DFT results

When the (100) surface plane of CdHg4S5 in #119 (6.4 Å film) is calculated with MACE-MPA-0 (machine-learned potential), the γ_surf is 0.2 J/m2.
When the (100) surface plane of TiO2(B) (5.9 Å film) is calculated with vdW-DF-cx, the ionisation energy is 7.9 eV. Experimentally, TiO2 (anatase, I41/amd) has an ionisation energy of 7.3 eV (valence band maximum relative to vacuum).
When In2SeS in #160 is calculated with PBE+D3(BJ) (remark: without LO-TO splitting), the highest phonon wavenumber at q = 0 (without LO–TO splitting) is 264 cm^-1.
We ran DFT-PBEsol on IrPdSi2 in Pmn21 and found that its cell volume per atom is 14 Å³/atom.